First-principles data

We ran r²SCAN on LiMgPdSn (F-43m, cubic) and found that its r2SCAN electron-phonon resistivity at 300 K in the lowest-resistivity direction is 8.27 μΩ cm, its ratio of the largest to the smallest principal resistivity calculated with r2SCAN is 1, its ρph(77 K) from Ziman's formula with r2SCAN is 1.45 μΩ cm, its temperature coefficient of resistivity (TCR) due to electron-phonon scattering at 300 K, calculated with r2SCAN is 0.36 % per K, its Drude relaxation time at 300 K (r2SCAN) is 13.8 fs and its intraband plasma energy at the r2SCAN level is 6.56 eV. When N2TiZr (R-3m, rhombohedral) is calculated with r²SCAN, the r2SCAN electron-phonon resistivity at 300 K in the lowest-resistivity direction is 19.04 μΩ cm, the ratio of the largest to the smallest principal resistivity calculated with r2SCAN is 1.06, the electron-phonon resistivity at 77 K in the Ziman approximation is 1.81 μΩ cm, the temperature coefficient of resistivity (TCR) due to electron-phonon scattering at 300 K, calculated with r2SCAN is 0.42 % per K, the Drude relaxation time at 300 K (r2SCAN) is 4.4 fs and the intraband plasma energy at the r2SCAN level is 7.46 eV. We ran r²SCAN on B2 ScZn (Pm-3m, cubic) and found that its r2SCAN electron-phonon resistivity at 300 K in the lowest-resistivity direction is 20.48 μΩ cm. We ran r²SCAN on TlCoTe2 (P-3m1) and found that its r2SCAN electron-phonon resistivity at 300 K in the lowest-resistivity direction is 46.91 μΩ cm. We ran r²SCAN on InLuRh2 (Fm-3m, cubic) and found that its r2SCAN electron-phonon resistivity at 300 K in the lowest-resistivity direction is 10.66 μΩ cm, its ratio of the largest to the smallest principal resistivity calculated with r2SCAN is 1, its ρph(77 K) from Ziman's formula with r2SCAN is 1.84 μΩ cm, its temperature coefficient of resistivity (TCR) due to electron-phonon scattering at 300 K, calculated with r2SCAN is 0.354 % per K, its Drude relaxation time at 300 K (r2SCAN) is 44.0 fs and its intraband plasma energy at the r2SCAN level is 3.23 eV. We ran r²SCAN on Sc3PbN (Pm-3m) and found that its r2SCAN electron-phonon resistivity at 300 K in the lowest-resistivity direction is 37.26 μΩ cm, its ratio of the largest to the smallest principal resistivity calculated with r2SCAN is 1, its ρph(77 K) from Ziman's formula with r2SCAN is 4.40 μΩ cm, its temperature coefficient of resistivity (TCR) due to electron-phonon scattering at 300 K, calculated with r2SCAN is 0.39 % per K, its Drude relaxation time at 300 K (r2SCAN) is 10.2 fs and its intraband plasma energy at the r2SCAN level is 3.59 eV. We ran r²SCAN on Be2CPt2Y (I4/mmm, tetragonal) and found that its r2SCAN electron-phonon resistivity at 300 K in the lowest-resistivity direction is 6.03 μΩ cm, its ratio of the largest to the smallest principal resistivity calculated with r2SCAN is 6.7, its ρph(77 K) from Ziman's formula with r2SCAN is 1.38 μΩ cm, its temperature coefficient of resistivity (TCR) due to electron-phonon scattering at 300 K, calculated with r2SCAN is 0.389 % per K, its Drude relaxation time at 300 K (r2SCAN) is 22.3 fs and its intraband plasma energy at the r2SCAN level is 5.11 eV.